Simulation summary

When Au$_{9}$Mg$_{3}$Ca$_{2}$ (C222) is calculated with r²SCAN, the electrons per atom (filled shells, Au 5d) is 9.8 and the band centre from the Fermi level (filled shells, Au 5d) is -4.62 eV.
When TiPaK$_{2}$Te$_{4}$ (P2/m) is calculated with r²SCAN+rVV10, the volume is 32.9 Å³/atom.
When BiSnP$_{2}$ (R$\bar{3}$m) is calculated with r²SCAN, the resistivity times mean free path along worst axis is 11.8 ×10⁻¹⁶ Ω m².
We ran r²SCAN+rVV10 on K2ReOCl5 (Pnma) and found that its calculated least direct gap with spin-orbit coupling is 0.98 eV.
When La$_{6}$SiAs$_{2}$Te$_{3}$ (C2/m) is calculated with r²SCAN+rVV10, the interband ε2 (0.5 eV) is 1.3, the interband ε2 (0.75 eV) is 1.6, the interband ε2 (1 eV) is 2.0, the interband ε2 (1.25 eV) is 3.8, the interband ε2 (1.5 eV) is 5.0 and the interband ε2 (2 eV) is 4.0.
We ran r²SCAN on Ag$_{7}$MgBa$_{2}$ (P$\bar{4}$m2) and found that its states at the Fermi level is 0.42 per eV per atom.
We ran r²SCAN+rVV10 on Bi$_{4}$Ag$_{2}$YLa (P4mm) and found that its nearest neighbours (Ag–Bi) is 2.95 Å, its nearest neighbours (Bi–Bi) is 3.19 Å, its nearest neighbours (Y–Bi) is 3.27 Å and its nearest neighbours (La–Bi) is 3.31 Å.
When Fe$_{2}$MgCu$_{3}$O$_{8}$ (R$\bar{3}$m) is calculated with r²SCAN+U, the states at the Fermi level per eV per atom of its element (Cu 3d) is 0.53, the states at the Fermi level per eV per atom of its element (Fe 3d) is 0.039 and the states at the Fermi level per eV per atom of its element (O 2p) is 0.20.
We ran r²SCAN+rVV10 on Sn$_{2}$GeTe$_{3}$ (Immm) and found that its volume is 29.9 Å³/atom.
When C8H17Cl4N3O4Sn (Ima2) is calculated with r²SCAN+rVV10 shifted to the HSE06 gap, the refractive index at 589 nm (along a) is 1.66, the refractive index at 589 nm (along b) is 1.65 and the refractive index at 589 nm (along c) is 1.66.
We ran r²SCAN+U on Cr$_{2}$Cu$_{3}$CaSb$_{2}$O$_{12}$ (Pn$\bar{3}$) and found that its electron density of states mass is 8.6 m_e, its effective density of conduction states at 300 K is 6.3e+20 per cm³, its distance to the next conduction band of its spin is 0.00 eV, its distance to the conduction bottom of the other spin is 1.34 eV, its hole mass is 2.4 m_e and its hole density of states mass is 2.9 m_e.
We ran r²SCAN on Ba2CdZnAs2F2 (P-4m2) and found that its r2SCAN gap without the coupling is 0.91 eV.
When In$_{6}$Rh$_{4}$La (I$\bar{4}$2m) is calculated with r²SCAN, the shear modulus is 32.7 GPa, the Young's modulus is 88.6 GPa, the Poisson ratio is 0.36, the density is 8.63 g/cm³, the hydrostatic bulk modulus is 103 GPa and the universal anisotropy index is 0.28.
When NiHf$_{2}$As$_{2}$ (P6$_{3}$/mmc) is calculated with r²SCAN, the energy of formation is -0.97 eV/atom.
When Sn$_{4}$Cu$_{3}$IrLa$_{2}$ (P$\bar{4}$m2) is calculated with r²SCAN, the interband ε2 (3 eV) is 11 and the interband ε2 (5 eV) is 8.6.
We ran r²SCAN on gadolinium-155 Mössbauer spectra of In$_{2}$RhGd (Cmcm) and found that its isomer shift against a source in SmPd3 (Gd) is 0.43 mm/s, its quadrupole coupling (Gd) is 6.24 mm/s, its field gradient Vzz (Gd) is 14.2 ×10²¹ V/m² and its field gradient's asymmetry (Gd) is 0.82.
When TlFrS$_{4}$ (P1) is calculated with r²SCAN+rVV10, the volume is 30.6 Å³/atom.
We ran r²SCAN on IrHf (Cmcm) and found that its colour CIELAB (L*) is 76, its colour CIELAB (a*) is 1, its colour CIELAB (b*) is 6 and its colour CIELAB (C*) is 6.
When Cr$_{3}$MgY$_{4}$O$_{12}$ (P$\bar{1}$) is calculated with r²SCAN+U shifted to the HSE06 gap, the calculated onset above band gap is 0.13 eV, the onset of direct absorption at 10 per μm is 4.90 eV, the direct absorption at 589 nm is 5.5 per μm and the efficiency of an ideal solar cell 0.5 μm thick by direct absorption is 19.2 %.
We ran r²SCAN on AcLiTeO$_{5}$ (C2/c) and found that its nearest neighbours (Li–O) is 1.89 Å, its nearest neighbours (Te–O) is 1.91 Å and its nearest neighbours (Ac–O) is 2.56 Å.
When PdTaTe$_{5}$ (Cmcm) is calculated with r²SCAN+rVV10, the states at the Fermi level is 0.24 per eV per atom.
We ran r²SCAN on Sc3Zr2TiN6 (C2/m) and found that its bulk modulus is 239 GPa.
We ran r²SCAN on AuNiFe$_{2}$ (P4/mmm) and found that its mean Bader basin volume (Fe) is 11.0 Å³, its mean Bader basin volume (Ni) is 11.7 Å³ and its mean Bader basin volume (Au) is 18.5 Å³.
We ran r²SCAN on NdCoGe (P4/nmm) and found that its field gradient Vzz (Co) is -2.43 ×10²¹ V/m², its field gradient's asymmetry (Co) is 0.16, its quadrupole coupling size (Co) is 24.7 MHz, its highest NQR line (Co) is 5.27 MHz, its field gradient Vzz (Ge) is 1.16 ×10²¹ V/m² and its field gradient's asymmetry (Ge) is 0.70.
We ran GW (G0W0 from r²SCAN) on Nb$_{2}$Mg$_{3}$O$_{8}$ (C2/m) and found that its calculated band gap is 7.02 eV.
When CuSbTe2 (Pnma) is calculated with r²SCAN+rVV10, the volume is 28.6 Å³/atom.
We ran r²SCAN+rVV10 on Ag$_{3}$Br$_{2}$Cl$_{2}$ (P$\bar{1}$) and found that its mean Bader basin volume (Ag) is 18.3 Å³, its mean Bader basin volume (Br) is 30.6 Å³ and its mean Bader basin volume (Cl) is 24.6 Å³.
When BaF$_{4}$ (P2$_{1}$/m) is calculated with HSE06, the calculated band gap with spin-orbit coupling is 3.12 eV.
When Zr$_{3}$Hf$_{8}$ (R$\bar{3}$m) is calculated with r²SCAN, the energy of formation is 0.09 eV/atom.
We ran r²SCAN+rVV10 on Y5HgSe4 (I4/m) and found that its field gradient Vzz (Se) is -2.16 ×10²¹ V/m² and its field gradient's asymmetry (Se) is 0.66.
When GaZn$_{2}$Ca$_{3}$ (P$\bar{3}$m1) is calculated with r²SCAN (remark: metallic, and in good metals electrons carry most of the heat), the bulk over shear modulus is 1.48, the longitudinal sound speed is 4.50 km/s, the transverse sound speed is 2.68 km/s, the mean sound speed is 2.97 km/s, the Debye temperature is 305 K and the minimum lattice thermal conductivity is 0.65 W/(m K).
We ran HSE06 on CeScB$_{2}$O$_{6}$ (R$\bar{3}$) and found that its calculated band gap is 4.68 eV.